Compound & System & Method & Remark & Result \\
\hline
breaking of the Si-N bond by F⁻(aq) in silicon nitride modeled as the cluster Si(NHSiH3)(OH)2-NHSiH3 & 3 further explicit waters, etchant at 1 mol/L, associative path & ωB97M-V/C-PCM//B3LYP-D4 & this method missed its lab check; in ωB97M-V/SMD it lies below a neighboring minimum, so is no barrier from that side & free energy of the hydrogen-transfer transition state TS2 with respect to the isolated reactants at 25 °C 55.6 kJ/mol \\
reaction of the silicon oxynitride model cluster Si(NHSiH3)2(OH)-OSiH3 with HF in water to break the Si–O bond & 3 further explicit waters, etchant at 1 mol/L, associative path & LC-ωPBE-D3(BJ)/SMD//B3LYP-D4 & this method missed its lab check; in ωB97M-V/SMD it lies below a neighboring minimum, so is no barrier from that side & free energy of the hydrogen-transfer transition state TS2 with respect to the isolated reactants at 25 °C 41.0 kJ/mol \\
aqueous cleavage of the Si-O bond of Si(CH3)-O at a corner of the cage Si4O6, whose other corners bear H (a cluster model of a low-k organosilicate) by HF & 3 further explicit waters, etchant at 1 mol/L, associative path & PBE0-D3(BJ)/SMD//B3LYP-D4 & this method missed its lab check; in ωB97M-V/SMD it lies below a neighboring minimum, so is no barrier from that side & ΔG‡ of TS2 (Si–O scission with 2 H transfers, 25 °C) measured from the separated reactants 46.5 kJ/mol \\
aqueous cleavage of the Si-O bond of SiH-O at a corner of the cage Si4O6, whose other corners bear H (a cluster model of hydrogen silsesquioxane) by HF & 3 further explicit waters, etchant at 1 mol/L, associative path & r2SCAN-D4/SMD//B3LYP-D4 & this method missed its lab check; in ωB97M-V/SMD it lies below a neighboring minimum, so is no barrier from that side & ΔG‡ of TS2 (Si–O scission with 2 H transfers, 25 °C) measured from the separated reactants 8.1 kJ/mol \\
In-P bond-breaking step in wet etching of InP (modeled by the In(OH)2(H2O)-PH2 cluster) by liquid water & 1 further explicit water, in pure water, hydrolysis & ωB97M-V/SMD//B3LYP-D4 & this method missed its lab check; in ωB97M-V/SMD it lies below a neighboring minimum, so is no barrier from that side; includes the metal's uptake of water; the metal may hold too few waters & G_rel(TS2) at 25 °C (In–P bond rupture, isolated reactants = 0) 47.3 kJ/mol \\
the aqueous cleavage of the Si-N bond of Si(NHSiH3)2(OH)-NHSiH3 (a cluster model of silicon nitride) by HF with HCl & 3 further explicit waters, etchant at 1 mol/L, its parts already together, associative path & PBE0-D3(BJ)/SMD//B3LYP-D4 & this method missed its lab check; in ωB97M-V/SMD it lies below a neighboring minimum, so is no barrier from that side & free energy of the hydrogen-transfer transition state TS2 with respect to the isolated reactants at 25 °C -13.5 kJ/mol \\
B-O bond-breaking step in wet etching of B2O3 (modeled by the B(OH)2-OB(OH)2 cluster) by liquid water & 3 further explicit waters, in pure water, associative path & PBE0-D3(BJ)/SMD//B3LYP-D4 & this method missed its lab check; in ωB97M-V/SMD it lies below a neighboring minimum, so is no barrier from that side & free energy of the hydrogen-transfer transition state TS2 with respect to the isolated reactants at 25 °C 32.3 kJ/mol; ΔG‡ for H transfer via TS3 measured from the separated reactants at 25 °C 40.6 kJ/mol \\
Si–O bond cleavage in SiF3-OSi(OH)3 (SiO2 cluster model) by HO2⁻ in aqueous solution with the anion's O–O bond left intact & 3 further explicit waters, etchant at 1 mol/L, associative path & r2SCAN-D4/SMD//B3LYP-D4 & this method missed its lab check; in ωB97M-V/SMD it lies below a neighboring minimum, so is no barrier from that side & free energy of the hydrogen-transfer transition state TS2 with respect to the isolated reactants at 25 °C -34.4 kJ/mol \\